First-principles data

1. Cs₂MnSe₂ (Ibam), point defect Fᵢ×, 30-site supercell, all Δμ = 0 relative to the elemental phases: PBEsol (remark: not the ground state) formation energy E_f -3.0 eV
2. Zr2Ta2MoC5 (C2/m), neutral Mo-on-Ta antisite, 30-atom cell: HSE06 N(E) within ~0.4 eV of E_F 0.207 states/eV per atom
3. Ba₃InS₄Cl (I4/mcm), point defect V_In×, 36 atoms/cell: EV93 calculated energy gap between occupied and unoccupied states 0.732 eV
4. Hf₂NbTe₂ (I4/mmm), point defect V_Hf×, 25 atoms/cell: r²SCAN+D3(BJ) N(E) within ~0.4 eV of E_F 0.511 states/eV per atom
5. germanium disulphide (GeS₂) (P4₂/nmc), point defect W_Ge, 1 of 8 replaced: PET-OMat-S+D3(BJ) (machine-learned potential) energy of substitution 0.7 eV
6. Ga3Al4As7 (R3), neutral As-on-Al antisite (site 2 of 2), 28-atom cell: r2SCAN average nearest-neighbor outward relaxation at the defect site 0.146 Å, largest atomic shift in the host crystal 0.185 Å
7. Na₂ScSbSe₄ (P2/m): PBEsol cell length a 6.990 Å, b 3.986 Å, lattice parameter c 7.251 Å, crystal density 4.577 g/cm3, mean nearest-neighbour distance 2.805 Å, β (conventional cell) 108.3 degrees
8. SrCa8Mg4 (I4/mmm): rMS-RPBEl N(E) within ~0.4 eV of E_F 0.957 states/eV per atom
9. GaBP₂ (P3m1), point defect V_Ga× (site 2 of 2), 32 atoms/cell: r2SCAN (remark: doubtful: the moment doesn't fit the electron count, so bands are partly filled on this k-mesh) net spin magnetization integrated over the cell 0.874 Bohr magnetons, largest local spin magnetic moment μ_spin 0.075 Bohr magnetons
10. Sn₂Si₄C₅Ge (P2), point defect C_Ge×, 48 atoms/cell: r2SCAN average nearest-neighbor outward relaxation at the defect site -0.269 Å, largest atomic shift in the host crystal 0.305 Å
11. RbNaZnS₂ (C2/c), point defect V_Rb×, 30 atoms/cell: r2SCAN (remark: doubtful: the moment doesn't fit the electron count, so bands are partly filled on this k-mesh) net spin magnetization integrated over the cell 0.820 Bohr magnetons, largest local spin magnetic moment μ_spin 0.064 Bohr magnetons
12. Ta₄Ir₅ (I4/mmm), point defect Cu_Ir (next to 6 Ir and 6 Ta), 1 of 15 replaced: HSE06 energy of substitution 2.0 eV